Task: estimate the ωB97M-V//ωB97X-D3(BJ) result for gaseous WF2(NH2) (name: amidodifluorotungsten) (remark: a ground state's spin is unsure).
Answer: W 5d contribution to the orbital from which the electron is removed in vertical ionisation 63 %, W 6s contribution to the orbital from which the electron is removed in vertical ionisation 35 % and RMS radius of the orbital vacated by vertical ionization 1.5 angstrom

Task: estimate the ωB97M-V//ωB97X-D3(BJ) result for gaseous W(O)H (name: hydridooxotungsten).
Answer: W 5d contribution to the orbital from which the electron is removed in vertical ionisation 44 %, W 6s contribution to the orbital from which the electron is removed in vertical ionisation 24 %, O 2p contribution to the orbital from which the electron is removed in vertical ionisation 15 %, H 1s contribution to the orbital from which the electron is removed in vertical ionisation 8 %, share of the vertical-ionization hole orbital not accounted for by the isolated atoms' occupied shells 9 % and RMS radius of the orbital vacated by vertical ionization 1.6 angstrom

Q: What does ωB97M-V//ωB97X-D3(BJ) give for gaseous WCl4(OH) (name: tetrachloro(hydroxo)tungsten)?
A: The W 5d contribution to the orbital from which the electron is removed in vertical ionisation is 61 %, the Cl 3p contribution to the orbital from which the electron is removed in vertical ionisation is 36 % and the RMS radius of the orbital vacated by vertical ionization is 1.8 angstrom.

Task: estimate the ωB97M-V//ωB97X-D3(BJ) result for gaseous WCl5(PMe3) (name: pentachloro(trimethylphosphine)tungsten).
Answer: W 5d contribution to the orbital from which the electron is removed in vertical ionisation 63 %, Cl 3p contribution to the orbital from which the electron is removed in vertical ionisation 33 % and RMS radius of the orbital vacated by vertical ionization 1.8 angstrom

Q: What does ωB97M-V//ωB97X-D3(BJ) give for gaseous WO2(NMe2) (name: (dimethylamido)dioxotungsten)?
A: The W 5d contribution to the orbital from which the electron is removed in vertical ionisation is 55 %, the W 6s contribution to the orbital from which the electron is removed in vertical ionisation is 29 %, the O 2p contribution to the orbital from which the electron is removed in vertical ionisation is 9 %, the share of the vertical-ionization hole orbital not accounted for by the isolated atoms' occupied shells is 4 % and the RMS radius of the orbital vacated by vertical ionization is 1.5 angstrom.

Task: estimate the ωB97M-V//ωB97X-D3(BJ) result for gaseous W(NtBu)2(NMe2) (name: bis(tert-butylimido)(dimethylamido)tungsten).
Answer: W 5d contribution to the orbital from which the electron is removed in vertical ionisation 56 %, W 6s contribution to the orbital from which the electron is removed in vertical ionisation 27 %, N 2p contribution to the orbital from which the electron is removed in vertical ionisation 12 % and RMS radius of the orbital vacated by vertical ionization 1.6 angstrom

Task: estimate the ωB97M-V//ωB97X-D3(BJ) result for gaseous W(CO)4(CNMe) (name: tetracarbonyl(methyl isocyanide)tungsten).
Answer: W 5d contribution to the orbital from which the electron is removed in vertical ionisation 64 %, O 2p contribution to the orbital from which the electron is removed in vertical ionisation 18 %, C 2p contribution to the orbital from which the electron is removed in vertical ionisation 12 %, N 2p contribution to the orbital from which the electron is removed in vertical ionisation 4 % and RMS radius of the orbital vacated by vertical ionization 1.9 angstrom

Task: estimate the ωB97M-V//ωB97X-D3(BJ) result for gaseous WF2(OH) (name: difluoro(hydroxo)tungsten) (remark: a ground state's spin is unsure).
Answer: W 5d contribution to the orbital from which the electron is removed in vertical ionisation 81 %, F 2p contribution to the orbital from which the electron is removed in vertical ionisation 16 % and RMS radius of the orbital vacated by vertical ionization 1.3 angstrom

Task: estimate the ωB97M-V//ωB97X-D3(BJ) result for gaseous WH2 (name: tungsten dihydride).
Answer: W 5d contribution to the orbital from which the electron is removed in vertical ionisation 99 % and RMS radius of the orbital vacated by vertical ionization 1.2 angstrom

Task: estimate the ωB97M-V//ωB97X-D3(BJ) result for gaseous WF4(NH2) (name: amidotetrafluorotungsten).
Answer: W 5d contribution to the orbital from which the electron is removed in vertical ionisation 70 %, F 2p contribution to the orbital from which the electron is removed in vertical ionisation 21 %, H 1s contribution to the orbital from which the electron is removed in vertical ionisation 4 %, share of the vertical-ionization hole orbital not accounted for by the isolated atoms' occupied shells 5 % and RMS radius of the orbital vacated by vertical ionization 1.4 angstrom

Q: What does ωB97M-V//ωB97X-D3(BJ) give for gaseous W(NH2)3 (name: triamidotungsten)?
A: The W 5d contribution to the orbital from which the electron is removed in vertical ionisation is 92 %, the H 1s contribution to the orbital from which the electron is removed in vertical ionisation is 6 % and the RMS radius of the orbital vacated by vertical ionization is 1.3 angstrom.

Task: estimate the ωB97M-V//ωB97X-D3(BJ) result for gaseous W(CO)4(SMe2) (name: tetracarbonyl(dimethyl sulfide)tungsten).
Answer: W 5d contribution to the orbital from which the electron is removed in vertical ionisation 60 %, O 2p contribution to the orbital from which the electron is removed in vertical ionisation 21 %, C 2p contribution to the orbital from which the electron is removed in vertical ionisation 14 % and RMS radius of the orbital vacated by vertical ionization 1.9 angstrom